one Nb atom on free-standing monolayer 1T-TiS2 with one S vacancy in the upper face, where it lands from above by r²SCAN+rVV10 (remark: this method missed its lab check) => vertical displacement from the sheet midplane, upward positive 2.05 Å
V adatom on free-standing 1L 1H-MoSe2 with one top-face Se atom exchanged for O, at its deepest site by r²SCAN+rVV10 (remark: a lower state that displaces an atom of the sheet isn't counted) => vertical displacement from the sheet midplane, upward positive 2.05 Å, q_Bader(V) 1.18 e, Hirshfeld magnetic moment of V 2.20 μ_B, net magnetic moment (spin) 3 μ_B, minimum V–O separation 1.77 Å, minimum V–Mo separation 2.50 Å